First-principles data

Crystal  Case  Functional  Remark  Result
T-phase (P42/nmc) Hf0.5Zr0.5O2 (100) film with 8 layers of metal ions and vacuum on both sides  3.6 × 3.6 × 5.2 Å cell setting, Hf/Zr ordered in alternate layers, 1 O removed per 37 Å² of each surface and 2 Cl added per atom removed  r2SCAN on r2SCAN+rVV10 geometries  not checked against measurements; the bare film is only metastable  oxygen-to-chlorine substitution energy of the bare film per O replaced by 2 Cl (reactant HCl, byproduct H2O, negative if favorable) -2.635 eV
a free-standing (101) film of 8 cation layers cut from polar orthorhombic (Pca21) ZrO2  polar axis c, with 1 × (3 O replaced by 2 N) on each face per 37 Å² cell, faces named by its polarization as cut  PBEsol on r2SCAN+rVV10 geometries  not checked against measurements; the film left that phase as it relaxed, and what it became depends on the search; the bare film is only metastable  reaction energy per 3 O replaced by 2 N in the bare film, consuming NH3 and releasing H2O (negative if favorable) 3.552 eV